First-principles data

Bi2O2ICl (P4mm) by r²SCAN+D4 (remark: or more) → hole effective mass in the heaviest direction 50 mₑ
KBi (Pmma, orthorhombic) by r²SCAN, for the best-conducting or the mean polarisation (remark: above a zero of ε1 at 0.66 eV that is too damped to count) → first plasmon energy Ep (best-conducting or mean polarisation) 3.66 eV
Cd3ZnGe4O12 (R-3) by r²SCAN → hole effective mass in the heaviest direction 9.66 mₑ, separation ΔE between the top valence band and the next lower band at the hole band edge 0.06 eV, closest approach in energy of the next band to the lowest conduction band in the vicinity of the CBM 0.73 eV, closest approach in energy of the top valence band to the next lower band around the VBM 0.00 eV, splitting between the spin-up and spin-down conduction band minima 0.00 eV, abs(Ev↑ − Ev↓) 0.00 eV
NaPdH2 (P4/mmm, tetragonal) by r²SCAN → line resistivity at 8 nm linewidth and 300 K (square cross-section, r2SCAN) 7.8 micro-ohm cm
BaBr2F (C2/c, monoclinic) by r²SCAN+rVV10 → orientation-averaged dn/dp 28.84 10⁻³ per GPa, largest stress-optical coefficient 36.68 per TPa, highest AO figure of merit for longitudinal acoustic waves 70.51 10⁻¹⁵ s³/kg, maximum Brillouin figure of merit n⁷p²/(ρv) 1218 10⁻⁹ m² s/kg
Na2BeF4 (Fddd) by r²SCAN, of the electrons alone, at long wavelengths → index of refraction (n) 1.334, refractive index anisotropy (Δn) 0.004
NaGeP (P63mc, hexagonal) by PBE → effective mass of electrons 0.28 mₑ
ZrAuAl (F-43m, cubic) by PBEsol, quasi-harmonic to first order → direction-averaged linear CTE at 300 K from PBEsol 7.6 ×10⁻⁶ K⁻¹, mean linear CTE (300–1000 K, PBEsol) 8.0 ×10⁻⁶ K⁻¹, average Grüneisen parameter at 300 K (PBEsol) 1.52
GdIrBeH2 (P63/mmc), element: H by a learned potential, harmonic, on a structure that the potential relaxed and DFT didn't → lowest Γ-point optical phonon frequency from a machine-learned potential (negative if imaginary) 85 cm^-1, ω_max(Γ) (MLIP, no LO-TO splitting) 1963 cm^-1, lowest phonon frequency at cell-doubling wavevectors from a machine-learning potential (negative if imaginary) 48 cm^-1, frequency of the most unstable phonon mode with a machine-learned interatomic potential (negative, or 0 if all modes are stable) 0 cm^-1, maximum phonon frequency (machine-learning potential) 1963 cm^-1, mean phonon frequency ⟨ω⟩ (MLIP) 615 cm^-1
CrSnSe2 (Cmcm, orthorhombic) by r²SCAN+rVV10 → magnetic moment per atom 0.00 μ_B/atom
K2MgV4O12 (P213, cubic) by HSE06 → calculated minimum direct energy gap 3.25 eV
ScTiTaO6 (Pc, monoclinic) by r²SCAN → mass per unit volume 6.10 g/cm³, signed distance to the hull of all other phases (positive above) 9 meV/atom, energy of cohesion 7.17 eV/atom
Li3TlSi (R3m, rhombohedral) by r²SCAN → mass per unit volume 4.93 g/cm³, signed distance to the hull of all other phases (positive above) 94 meV/atom, energy of cohesion 2.46 eV/atom, density of states at the Fermi level 0.06 per eV per atom
Li4(BH4)Cl3 (P31c, trigonal) by r²SCAN → average volume per atom 14.1 Å³/atom
SrBeSiO4 (R3, rhombohedral) by r²SCAN → average volume per atom 12.6 Å³/atom
CaAc2HfS6 (P21/c, monoclinic) by r²SCAN with independent particles and HSE06's gap, at long wavelengths → IPA birefringence Δn(0) in the static limit 0.043, independent-particle refractive index in the long-wavelength limit 2.43
MgAu5 (P-62m, hexagonal) by r²SCAN → average volume per atom 17.4 Å³/atom
BaPdAs (P63/mmc) by PBEsol → bulk resistivity at room temperature 40.6 micro-ohm cm
Ca2NH (Fd-3m) by HSE06 → magnetic moment per atom 0.00 μ_B/atom
R-phase BiFeO3 by r²SCAN → calculated minimum direct energy gap 1.95 eV
SrCu2S2 (P-3m1, trigonal) by r²SCAN → formation energy from the elements -1.08 eV/atom
AgBiCdF6 (P-6, hexagonal) by r²SCAN+rVV10 → magnetic moment per atom 0.00 μ_B/atom
Ba3CaTi4O12 (P4mm, tetragonal) by r²SCAN → average volume per atom 12.7 Å³/atom
TlBiSCl2 (Pnma, orthorhombic) by r²SCAN+rVV10 → formation energy from the elements -0.99 eV/atom